DFT results

When B on Si's site next to Mg on Si's site in alpha-quartz SiO2 in P3221 (charge 0, spin 1/2, about C1 symmetry, nucleus: O with 1 O at 1.33 Å and 1 Mg at 2.12 Å, part of the defect and with the most spin) is calculated with r2SCAN on HSE06 geometries (remark: in a test radical the isotropic part was over 25% off the all-electron value), the ¹⁷O A_iso is -84.7 MHz and the ¹⁷O axial hyperfine parameter b with A∥ = a + 2b is -110 MHz.